First-principles data

Calculations on the complex formed by a scandium-on-zirconium substitution and a titanium-on-zirconium substitution in monoclinic ZrO2 [P21/c] (charge 0, spin 1/2, about C1 symmetry, nucleus: O with 3 Zr at 2.06 to 2.23 Å, 2.59 Å from the atom with the most spin) with r2SCAN on HSE06 geometries (remark: a lower, rearranged state exists) yield a ¹⁷O quadrupole coupling constant of -2.20 MHz and a ∫(ρ↑ − ρ↓) dV over the atom's Voronoi cell of 0.114 electrons.

Calculations on the complex formed by an iron-on-gallium substitution and a zinc-on-gallium substitution in monoclinic Ga2O3 (charge 0, spin 2, on the Ga site with 4 O at a mean 1.84 Å and the Ga site with 6 O at a mean 2.00 Å, about C1 symmetry, nucleus: O with 3 Ga at 1.86 to 2.06 Å and 1 Fe at 2.13 Å, 2.13 Å from the atom with the most spin) with r2SCAN on HSE06 geometries yield a ¹⁷O quadrupole coupling constant of -2.11 MHz and a ∫(ρ↑ − ρ↓) dV over the atom's Voronoi cell of 0.068 electrons.

Calculations on a beryllium-on-hafnium substitution in monoclinic HfO2 [P21/c] (charge -1, spin 1/2, about C1 symmetry, nucleus: O with 3 Hf at 2.05 to 2.10 Å, 2.83 Å from the atom with the most spin) with r2SCAN on HSE06 geometries (remark: this charge is never the stable one) yield a ¹⁷O quadrupole coupling constant of 0.90 MHz and a ∫(ρ↑ − ρ↓) dV over the atom's Voronoi cell of 0.017 electrons.

With r2SCAN on HSE06 geometries, we obtain for Hg on Al's site in α-Al2O3 [R-3c] (charge 0, spin 1/2, about C1 symmetry, nucleus: O with 3 Al at 1.83 to 1.98 Å and 1 Hg at 2.05 Å, 4.13 Å from the atom with the most spin) a ¹⁷O quadrupole coupling constant of -5.14 MHz and a ∫(ρ↑ − ρ↓) dV over the atom's Voronoi cell of 0.201 electrons.

With r2SCAN on HSE06 geometries, we obtain for the complex formed by a nitrogen-on-oxygen substitution and a vacancy on the yttrium sublattice in cubic Y2O3 [Ia-3] (charge 0, spin 1, on the Y site with 6 O at a mean 2.28 Å, about C1 symmetry, nucleus: O with 4 Y at 2.29 to 2.31 Å, 3.71 Å from the atom with the most spin) (remark: the sign means little, as η is near 1) a ¹⁷O quadrupole coupling constant of 0.91 MHz.

Calculations on the complex formed by a carbon-on-oxygen substitution and a strontium-on-hafnium substitution in ordered Hf0.5Zr0.5O2 [Pc] (polar orthorhombic phase, Hf and Zr in alternate (001) planes, charge +1, spin 1/2, on the O site with 2 Hf and 2 Zr at a mean 2.19 Å, about C1 symmetry, nucleus: O with 1 C at 1.38 Å, 2 Hf at 2.14 to 2.56 Å and 1 Zr at 2.31 Å, 1.38 Å from the atom with the most spin) with r2SCAN on HSE06 geometries (remark: this charge is never the stable one) yield a ¹⁷O quadrupole coupling constant of -6.77 MHz and a ∫(ρ↑ − ρ↓) dV over the atom's Voronoi cell of 0.086 electrons.